Calculated properties

orthorhombic VTa₂NbSe₈ (space group Pmmm) | GGA-PBEsol (remark: doubtful) | highest spin moment of any atom 0.913 μB
LaCo4Ni6Ge2 (space group P4/nmm) | GGA-PBE | net magnetization 0.5 μB per atom
hexagonal CrNb₃C₂N₂ (space group P-6m2) | GGA-PBE (remark: not the ground state; without LO-TO splitting) | highest Γ-point phonon frequency 718 cm-1
InS (space group P63/mmc), at 1.5 GPa | LDA (VWN) | mean density of states in a window of roughly ±0.2 eV centred on EF 0.471 states/eV per atom | average band velocity magnitude at EF 5.744 10⁵ m/s
RuCo5 (space group Amm2), +3% biaxial strain in the (100) plane, other dimensions held | GGA-PBEsol | net magnetization 1.2 μB per atom
AlB3N2As2 (space group P3m1) | SCAN | computed band gap 0.0 eV
rhombohedral Y₂O₃ (space group R-3c) | DFT-LDA | heat of formation -3.9 eV per atom [experiment: Y2O3 (Ia-3): formation enthalpy -1908.5 kJ/mol]
rhombohedral Na₂SnMoO₆ (space group R-3) | GGA-PBEsol | volume per atom 12 Å^3/atom
monoclinic CoPd₃Ge₂Si₂ (space group Pm), at 9 GPa | optB88-vdW | mean density of states in a window of roughly ±0.2 eV centred on EF 0.294 states/eV per atom
W4S3Se5 (space group Pm), +1.2% shear strain between [010] and [001] | PBE+D3(BJ) | mh* (harmonic average over directions) 0.747 m_e | total energy per atom referenced to zero strain 0.201 meV per atom | shear stress 0.278 GPa
orthorhombic Cu₃TaSe₂S₂ (space group Cmm2), -1% biaxial strain in the (001) plane | DFT-LDA | volume per atom 20 Å^3/atom
monoclinic NbTa₃O₈ (space group C2/m) | GGA-PBE (remark: doubtful: it includes the strain energy of another functional's geometry) | heat of formation -2.6 eV per atom